First-principles data

The (010) surface of CrTaHfN$_3$ [Imm2] (6.5 Å slab) was studied in PET-OMat-S (machine-learned potential), where its surface energy σ equals 1.3 J/m^2.

Within PET-OMAD-S (machine-learned potential), the (010) surface of C54 TiSi2 [Fddd] (10.2 Å film) is found to have a surface energy σ of 2.2 J/m^2.

The (010) surface of TaNSe [P21/c] (5.7 Å film) was studied in DFT (PBEsol), where its surface energy σ equals 1.0 J/m^2.

The (110) surface of chalcopyrite cadmium germanium arsenide (12.6 Å slab) was studied in r2SCAN meta-GGA, where its surface energy σ equals 0.6 J/m^2.

The (110) surface of lutetium pyrosilicate [C2/m] (5.3 Å slab) was studied in PW91 (remark: doubtful: it includes the strain energy of another functional's geometry), where its surface energy σ equals 1.2 J/m^2.

Within MACE-MPA-0 (machine-learned potential), the (11$\bar{2}$0) surface of wurtzite gallium arsenide (6.1 Å slab) is found to have a surface energy σ of 0.5 J/m^2. Measurements on GaAs (F-43m) find a surface energy of 0.76 J/m² (single crystal, (110) face, double cantilever beam).

Within PET-OMAD-S (machine-learned potential), the (311) surface of Nb [Im-3m] (4.0 Å film) is found to have a surface energy σ of 2.5 J/m^2. When Nb (Im-3m) is measured, the mean surface energy is 2.1 J/m² (high temperature, printed temperature unit doubtful).

Within PBE+D3(BJ), the (0001) surface of α-quartz germania (5.7 Å slab) (remark: doubtful: it includes the strain energy of another functional's geometry) is found to have a surface energy σ of 1.8 J/m^2.